Calculated properties

Formula  Space group  Case  Functional  Remark  Result
B3-type GaN with cation-site occupancies of 2.08% Li and 4.17% Si  -  zero pressure, one Ga45Si2LiN48 SQS  r2SCAN+rVV10  -  ECN of N 3.9; average bond length lav of N 1.932 Å
4H-silicon carbide  P6_3mc, hexagonal  Ru_i, 4H polytype, charge -1, spin 1/2, about C1 symmetry, nucleus: Si with 4 C at 1.76 to 1.90 Å, 3.81 Å from the atom with the most spin  DFT-HSE06  the isotropic part lacks core polarization  Fermi-contact hyperfine coupling a for silicon-29 -32.5 MHz; ²⁹Si anisotropic HFCC A_aniso (A∥ = A_iso + 2A_aniso) -1.99 MHz
F-43m SiGe with [O_Ge] = 1.5×10²¹ cm⁻³ (6.25% of Ge sites)  -  ordered alloy, periodic array of neutral dopants, at the undoped r2SCAN lattice, site symmetry mm2, no spin-orbit coupling  DFT-r2SCAN  not checked against measurements; the host is distorted throughout the cell; its carriers are neither clearly free nor bound  CBM shift upon doping, with host-core alignment -0.042 eV; spectral weight retained by the conduction band edge 83 %; O character at the bottom of the conduction band 3.2 %
HfO2/SiO2 stack on Si(110)  -  Si dangling bond (backed by three Si, a centre of the Pb family) with added H near the interface, distance from interface 1 0.9 Å, within Si, upper (110) face adjoining SiO2  DFT-r2SCAN  one site in one model; a lower structure may be missing; the same calculation in HSE06 missed its lab check  energy of passivation with H2 molecules as the source or sink of atoms (EF midway between the Si VBM and CBM, negative if exothermic) -0.68 eV
amorphous gallium-zinc oxide (1:1 Ga:Zn)  -  Ga atom (bonded to 4 O; 2.02 Å from the defect) at an O vacancy holding one H (charge +1; as H on metal; the missing O was bonded to 2 Ga and 1 Zn; nearest metals Ga at 1.6 Å, Ga at 2.0 Å, Zn at 2.5 Å, Zn at 3.1 Å and Zn at 3.3 Å)  LAK on r2SCAN geometries  such values missed their lab check; a learned potential made the glass  ⁷¹Ga C_Q 32.3 MHz
Si(100)-(2×1) with two Cl atoms per dimer, one at each end  -  P atom (in C4H11O3P; bonded to 3 O and C) of reacted BuPO3H2 (bonded to the surface, from which Cl came loose), 0.42 nm⁻² coverage  r2SCAN ΔSCF on r2SCAN+rVV10 geometries  its lab check passed, but had no case like this; other products may be lower  binding energy Eb of the phosphorus 2p3/2 level with respect to the vacuum level of the surface without adsorbates (calibrated to one measured line) 140.17 eV
tetragonal P42/nmc ZrO2 with Nd substituting 6.25% of the cation sites and charge-compensating vacancies on 1.56% of the O sites  -  polar-phase (111) in-plane lattice, ε∥ = +2%, this phase in its lowest-energy epitaxial orientation, single quasirandom Zr30Nd2O63 supercell  DFT (LDA)  not checked against measurements; the tetragonal cell is distorted, and is tetragonal only on average  shortest pseudocubic lattice parameter 5.093 Å; intermediate pseudo-cubic cell parameter 5.101 Å; maximum pseudocubic lattice parameter 5.190 Å
initially clean Mo(110) surface with H at a coverage of 7.2 × 10¹⁴ cm⁻²  -  recoil ejection of MoH from the surface, outward normal recoil on the MoH moiety as a whole, bridging ligands shared with neighbours included, surface coordination 10 Mo-Mo/1 Mo-H/2 H-Mo, Mo 1.11 Å down from the highest atom, 0.84 nm² surface cell, 0 K, 8.089 eV, one trajectory, ejecta defined as the kicked atoms with ligands still bound, less any that have separated  r2SCAN molecular dynamics  -  fragment rise at 145.93 fs 3.50 Å; fragment rise at 196.18 fs 4.01 Å